{"compound": "CdSb₄Se₇", "space_group": "P3̄m1, #164", "method": "r2SCAN+D4", "density [g/cm³]": 5.98, "energy relative to competing phases [meV atom⁻¹]": 24}
{"compound": "thallium lead selenide (TlPbSe₂)", "space_group": "P4/mmm, #123", "method": "r2SCAN meta-GGA", "enthalpy of formation [eV atom⁻¹]": -0.49}
{"compound": "CsCl-type YbPd", "method": "r2SCAN+rVV10", "remark": "the magnetic order is undecided", "maximum local magnetic moment [μ_B]": 0.34, "spontaneous magnetization [T]": 0.00, "spin polarization ratio at the Fermi energy (absolute value) [%]": 0.0, "FM stabilisation energy against the most favourable competing order [meV per magnetic atom]": -1}
{"compound": "AgInGeS4", "space_group": "I-4", "method": "r2SCAN meta-GGA", "remark": "without LO-TO splitting", "highest Γ-point phonon frequency [1/cm]": 379}
{"compound": "copper scandium sulfide (CuScS₂)", "space_group": "P3m1, #156", "method": "r2SCAN+rVV10", "density [g/cm³]": 4.00, "energy relative to competing phases [meV atom⁻¹]": -30, "atomisation energy per atom [eV atom⁻¹]": 5.13}
{"compound": "SrSnGeO₅", "space_group": "C2/c, #15", "method": "HSE06 hybrid DFT", "volume per atom [Å3/atom]": 13.6}
{"compound": "niobium bromide (NbBr₄)", "space_group": "C2/m, #12", "method": "r2SCAN+D4 with independent particles and HSE06's gap", "spread of the absorption onset energy E_onset between polarisations [eV]": 0.24}
{"compound": "Cu₄SiS₄", "space_group": "Pa3̄, #205", "method": "r2SCAN meta-GGA", "density [g/cm³]": 4.41, "energy relative to competing phases [meV atom⁻¹]": 77, "atomisation energy per atom [eV atom⁻¹]": 3.96}